When rhombohedral Zn2GaO2N (space group R3m) is calculated with HSE06, the ΔE_f is -1.21 eV per atom.

We ran r2SCAN on Mo2Ir3B5 (space group Imm2) and found that its ΔE_f is -0.40 eV per atom.

We ran r2SCAN+rVV10 on cubic AgTe (space group Fm-3m) and found that its ΔE_f is -0.02 eV per atom.

We ran r2SCAN on tetragonal MgZn4Be3Te8 (space group P-4) and found that its ΔE_f is -0.57 eV per atom.

We ran r2SCAN+rVV10 on tetragonal Rb2Hg6S7 (space group P42nm) and found that its ΔE_f is -0.52 eV per atom.

We ran r2SCAN on monoclinic ordered RbGa0.5Al0.5Sn2 (space group Cc) and found that its ΔE_f is -0.16 eV per atom.

We ran r2SCAN on orthorhombic YBC5 (space group Amm2) and found that its ΔE_f is -0.19 eV per atom.

We ran r2SCAN on Hf2Ni4Cu (space group C2/m) and found that its ΔE_f is -0.34 eV per atom.

Experiment gives Pb3O2Br2 (Pnma) a formation enthalpy of -738.06 kJ/mol, or -1.0928 eV/atom. When orthorhombic Pb3O2Br2 (space group Pnma) is calculated with r2SCAN+rVV10, the ΔE_f is -1.26 eV per atom.

We ran r2SCAN on trigonal lead metaniobate (space group P-31c) and found that its ΔE_f is -2.59 eV per atom.

When tetragonal lanthanum oxyiodide (space group P4/nmm) is calculated with r2SCAN+rVV10, the ΔE_f is -3.10 eV per atom.

When rhombohedral Ti2VMoC4 (space group R-3m) is calculated with r2SCAN, the ΔE_f is -0.64 eV per atom.

When tetragonal BaLaNbVO6 (space group P-421m) is calculated with r2SCAN, the ΔE_f is -3.16 eV per atom.

We ran HSE06 on Cs2InAlO4 (space group I-4) and found that its ΔE_f is -2.01 eV per atom.

We ran r2SCAN on tetragonal Ta5W8Cu (space group P4/mmm) and found that its ΔE_f is -0.06 eV per atom.

When orthorhombic Li2InPO2N2 (space group Pmn21) is calculated with HSE06, the ΔE_f is -1.32 eV per atom.

When trigonal Be2(NH3)B4N4F4 (space group P3) is calculated with r2SCAN+rVV10, the ΔE_f is -1.88 eV per atom.

When cubic perovskite CsAuBr3 is calculated with rev-vdW-DF2, the ΔE_f is -0.88 eV per atom.

As measured, ZnTiO3 (R-3) has a formation enthalpy of -309.1 kcal/mol, or -2.681 eV/atom (298 K). When ilmenite-type zinc metatitanate is calculated with r2SCANh, the ΔE_f is -2.69 eV per atom.

We ran r2SCAN on cubic ScZrAl6 (space group Fm-3m) and found that its ΔE_f is -0.50 eV per atom.

When monoclinic yttrium disulfide (space group P21/c) is calculated with r2SCAN+rVV10, the ΔE_f is -2.04 eV per atom.

We ran r2SCAN+rVV10 on monoclinic Ba2LaAg5Se6 (space group C2/m) and found that its ΔE_f is -1.21 eV per atom.

When trigonal Ga3Mo4Se10S (space group P321) is calculated with r2SCAN+rVV10, the ΔE_f is -0.73 eV per atom.

When NaVO3 (C2/c) is measured, the formation enthalpy is -1145.8 kJ/mol, or -2.3751 eV/atom (298 K). We ran r2SCAN+rVV10 on monoclinic sodium metavanadate (space group Cc) and found that its ΔE_f is -2.48 eV per atom.

We ran r2SCAN on orthorhombic LiZnGaAs2 (space group Fdd2) and found that its ΔE_f is -0.51 eV per atom.

When cubic Pm3Pd20P7 (space group Fm-3m) is calculated with r2SCAN, the ΔE_f is -0.62 eV per atom.

When orthorhombic SrMgPtO4 (space group Pnma) is calculated with r2SCAN, the ΔE_f is -2.00 eV per atom.

When hexagonal Cs3Ag (space group P63/mcm) is calculated with r2SCAN, the ΔE_f is 0.07 eV per atom.

We ran r2SCAN on cubic ScMgIr2 (space group Fm-3m) and found that its ΔE_f is -0.77 eV per atom.

When γ-Y2Si2O7 (space group P21/c) is calculated with r2SCAN, the ΔE_f is -3.50 eV per atom.

When orthorhombic BaBi3O4SeI (space group Pmn21) is calculated with r2SCAN, the ΔE_f is -1.51 eV per atom.

We ran r2SCAN+rVV10 on orthorhombic CsAu2 (space group Immm) and found that its ΔE_f is -0.24 eV per atom.